First-principles data

Within ωB97M-V//PBE0-D3(BJ), the gas-phase reaction WO2Cl2 → WOCl2 + O (remark: not checked against measurements; unsure, as CCSD(T) disagrees; a ground state's spin is unsure) is found to have a 298 K enthalpy of reaction of 654.8 kJ mol⁻¹.